| formula | system | method | specific surface energy [J/m^2] |
|---|---|---|---|
| MgZn2-type SmOs$_{2}$ | (10$\bar{1}$0) face, thickness t = 13.7 Å | PET-OMat-S (machine-learned potential) | 1.56 |